Computed values

Task: estimate the DFT (LDA) result for SnPbCs₂Br₃Cl₃ (Cmmm) (remark: doubtful: it includes the strain energy of another functional's geometry).
Answer: enthalpy of mixing ΔH_mix from the P4/mmm end members Cs₂PbSnBr₆ and Cs₂PbSnCl₆ 2.323 meV per atom

Q: What does PET-OMAD-S (machine-learned potential) give for SnPbCs₂Br₅Cl (Amm2) (remark: doubtful: the cell and its end members may not have kept one structure)?
A: The enthalpy of mixing ΔH_mix from the P4/mmm end members Cs₂PbSnBr₆ and Cs₂PbSnCl₆ is 0.196 meV per atom.